First-principles data

formula  space group  system  functional  remark  result
polar orthorhombic (Pca21) Hf0.5Zr0.5O2 with Ba on 3.12% of the cation sites and compensating vacancies on 1.56% of the O sites  -  (111) film at -3% biaxial strain, one quasi-random Zr16Hf15BaO63 cell, lowest unconstrained path found for polarization reversal in 32 formula units  HSE06 on r2SCAN+rVV10 geometries  -  calculated band-gap energy (at the transition state) 5.38 eV
alpha-quartz silica  -  Tc_Si, spin magnetic moments of 4 and 3 μB in charge states -1 and -2, respectively  DD-r2SCAN  such values missed their lab check  Franck–Condon energy E_FC in final charge state -1, from the ground-state geometry of initial charge state -2 1.08 eV; Huang–Rhys factor on the q = -1 potential energy surface, starting from the q = -2 structure 35; effective phonon energy ħΩ in charge state -1, along the -1/-2 configuration coordinate 23 meV; Franck–Condon energy E_FC in final charge state -2, from the ground-state geometry of initial charge state -1 1.14 eV; Huang–Rhys factor on the q = -2 potential energy surface, starting from the q = -1 structure 34; effective phonon energy ħΩ in charge state -2, along the -1/-2 configuration coordinate 26 meV
hydrogen-terminated germanium (111) with one hydrogen atom on every surface atom  -  band of the Ge-H stretch of GeH bonded to three Ge (4 modes per cell) at the reacting site after the step Ge-H* + MoO2Cl2 → Ge-MoO2Cl* + HCl, supercell cross-section 1.2 nm²  r2SCAN+rVV10  the product may have lower forms  lowest harmonic frequency in the band 2059 cm^-1; highest harmonic frequency in the band 2076 cm^-1
Ru(0001), with a quarter layer of O in hcp hollows (2×2)  -  recoil ejection of Ru from the surface, outward normal kick of 9.66 eV, Ru site with 10 Ru-Ru and 1 Ru-O bonds to the surface, 1.14 Å down from the uppermost atom, 1.01 nm² surface cell at 0 K, one trajectory  r2SCAN molecular dynamics  -  magnetization integrated over the atomic spheres of the Ru at 13.82 fs 0.00 μ_B; magnetization integrated over the atomic spheres of the Ru at 25.67 fs 2.18 μ_B; magnetization integrated over the atomic spheres of the Ru at 41.13 fs 2.72 μ_B; magnetization integrated over the atomic spheres of the Ru at 58.47 fs 2.86 μ_B; magnetization integrated over the atomic spheres of the Ru at 76.47 fs 2.90 μ_B; magnetization integrated over the atomic spheres of the Ru at 97.47 fs 2.97 μ_B
wurtzite BeO  P63mc  B on Be's site, charge +1, C3v symmetry, atom: the defect's B, with 4 O as neighbours  RPBE at r2SCAN's lattice  -  Einstein wavenumber ν̃_E in the stiffest direction with the remaining atoms held fixed 831 cm^-1
amorphous In-Ga-Zn-O (In:Ga:Zn = 1:2:1)  -  Zn atom (bonded to 4 O; 2.51 Å from the defect) at interstitial H (charge +1; as a hydroxyl; nearest metals Ga at 2.5 Å, Zn at 2.5 Å, Zn at 2.6 Å, In at 2.8 Å and Ga at 3.0 Å)  HSE06 on r2SCAN geometries  such values missed their lab check; a learned potential made the glass  ⁶⁷Zn quadrupolar coupling constant C_Q 21.8 MHz
TiSi2O6 in non-crystalline form  -  reaction Si-O + H2O → Si-OH + H-O of one molecule with one Si-O bond, at one 1.61 Å bond picked for a low transition state, with the attacked Si bonded to 4 O, and the leaving O to 1 Si and 2 Ti at angles of 111° and 138° to the bond, with the molecule beside it, before it reacts  r2SCAN+rVV10  a learned potential made the glass; other bonds change too  QTAIM charge of the attacked Si center 3.25 e; AIM charge on the departing oxygen atom -1.44 e; Bader charge on the O atom of the molecule -1.32 e; transferred-H Bader charge 0.68 e
amorphous indium gallium oxide with an atomic In:Ga ratio of 1:5  -  O atom (neighbours Ga at 1.82 Å (which has 4 O), Ga at 1.89 Å (5 O), Ga at 1.89 Å (4 O); 3.89 Å from the defect) at interstitial H (charge -1; as H on metal; nearest metals Ga at 1.6 Å, Ga at 2.3 Å, Ga at 2.4 Å, Ga at 2.9 Å and In at 3.2 Å)  HSE06 on r2SCAN geometries  such values missed their lab check; a learned potential made the glass; usually not the lowest form at this charge  ¹⁷O quadrupole coupling constant (C_Q) 5.94 MHz; η_Q 0.40
SiH2I2* → SiH2I* + I* step on Si-terminated t-WSi2(112) at a N(CH3)2 precoverage of 4.0 nm⁻²  -  cell cross-section 1.24 nm^2  r2SCAN+rVV10//rev-vdW-DF2  not checked against measurements  ΔE_r (each adsorbed species calculated separately) -1.06 eV
Si dangling-bond site backed by three N and substituted with P, near the interface of Si3N4 on the polar orientations of Al0.25Ga0.75N  -  Al0.25Ga0.75N(000-1)/a-Si3N4, N face, interface 2, distance 5.1 Å into a-Si3N4  DFT (r2SCAN)  one site in one model; one charge is only metastable; the glass itself may hold the carrier; a nearby site is lower; a lower state of another sort isn't counted; the same calculation in HSE06 missed its lab check  ε(+1/0) − E_VBM, Al0.25Ga0.75N 0.70 eV
amorphous In-Ga-Zn oxide (In:Ga:Zn = 10:1:1)  -  O atom (of those within 4 Å) whose 1s level changes most at an O vacancy (charge +2)  r2SCAN with a full core hole  such values missed their lab check; a learned potential made the glass; some sites aren't minima in HSE06; some sites include a lasting rearrangement of the glass  ⟨E_onset⟩ of the O K edge (mean of 33 sites, σ_abs = 0.25 Mb, broadening 1 eV, aligned to exp. ZnO peak) 531.28 eV; minimum O K-edge absorption onset over 33 sites (cross-section threshold 0.25 Mb, 1 eV broadening, calibrated to the measured ZnO peak) 530.18 eV; O K-edge XANES onset energy (maximum across 33 sites, 0.25 Mb cross-section criterion, 1 eV broadening, energy scale aligned with the measured ZnO peak) 532.14 eV; site-to-site variation in the oxygen K-edge onset (1σ, 33 sites) 0.42 eV; O K-edge XAS onset energy averaged over the 3 sites coordinated by 2 In, 1 Ga and 1 Zn (at a cross section of 0.25 Mb, broadened by 1 eV, aligned to the experimental ZnO peak) 531.83 eV; ⟨E_onset⟩ of the O K edge (mean of 6 sites coordinated to 3 In, σ_abs = 0.25 Mb, broadening 1 eV, aligned to exp. ZnO peak) 530.90 eV
gas-phase reaction Ti(NH2)2Br2 + NH3 → Ti(NH2)3Br + HBr  -  -  ωB97M-V//ωB97X-D3(BJ)  this method missed its lab check on activation energies; the saddle lies below the separated products  H(TS) − H(separated reactants) at 298 K on the singlet (S = 0) surface 50.4 kJ/mol